First-principles data

harmonic transition-state theory on RPBE//rev-vdW-DF2 predicts that HCOOH* → COOH* + H* on Ru(101̄5) precovered with 0.6 cymene nm⁻² (1.69 nm² cell, cymene: p-cymene) (remark: the search may have missed a lower arrangement of the layer) has a log10 of the site-normalized backward rate constant in s⁻¹ at unit coverages, 300 °C of 4.5. harmonic transition-state theory on optB88-vdW//rev-vdW-DF2 predicts that H₂* dissociation to 2 H* on Mo(321) + 1.8 PhEt/nm² (1.67 nm² cell, PhEt: ethylbenzene) (remark: the same calculation in rev-vdW-DF2 missed its lab check on clean surfaces' barriers) has a log10 of the site-normalized backward rate constant in s⁻¹ at unit coverages, 300 °C of 2.6 and a log10 of the probability of reaction per impinging gas molecule at 300 °C, provided the layer does not block it of -0.1.